{"formula": "a-SiO₂ with OH coverage of 4.1 nm⁻²", "case": "Sb atom (in ClSb; bonded to Cl, and to 2 O of the surface) of the adsorbed product of the step O-H* + O-SbCl2* → (O)2SbCl* + HCl (earlier: SbCl3 binds at O-H and loses Cl as HCl), coverage 0.69 per nm²", "xc": "r2SCAN ΔSCF on r2SCAN+rVV10 geometries", "remark": "its lab check passed, but had no case like this; one small patch, and a learned potential made the glass; the surface is metastable, as it has a lower form; its calibration, in a metal, may not carry over; the product may have lower forms; less sure, as electrons probably drifted into a level that the hole pulls down", "Sb 3d5/2 BE (vs. E_vac of the adsorbate-free surface, one-point calibration to experiment) [eV]": 536.97}